DFT results

r²SCAN gives an O atom (bonded to 3 Ga; 3.01 Å from the defect) at an O vacancy holding one H (charge +1; as H on metal; the missing O was bonded to 2 In and 2 Ga; nearest metals Ga at 1.9 Å, Ga at 2.2 Å, In at 2.4 Å, In at 2.4 Å and Zn at 3.5 Å) in amorphous In-Ga-Zn-O (In:Ga:Zn = 2:3:1) (remark: not checked against measurements; a learned potential made the glass; without the cell's charged background, about 0.2 eV higher per unit of positive charge; with the core hole its sign may differ) an initial-state O 1s binding-energy shift (relative to its element's mean in the defect-free film) of 0.78 eV and an initial-state O 1s binding-energy shift (relative to the same atom without the defect) of 0.03 eV.
r²SCAN predicts that an O atom (bonded to 3 Ga; 3.09 Å from the defect) at interstitial H (charge -1; as a hydroxyl; nearest metals Ga at 2.4 Å, Ga at 2.5 Å, Ga at 2.6 Å, Ga at 2.6 Å and Ga at 2.9 Å) in a-Ga2O3 (remark: not checked against measurements; a learned potential made the glass; metals trap two of the electrons; includes a lasting rearrangement of the glass; without the cell's charged background, about 0.2 eV higher per unit of positive charge; with the core hole its sign may differ) has an initial-state O 1s binding-energy shift (relative to its element's mean in the defect-free film) of -0.60 eV and an initial-state O 1s binding-energy shift (relative to the same atom without the defect) of 0.14 eV.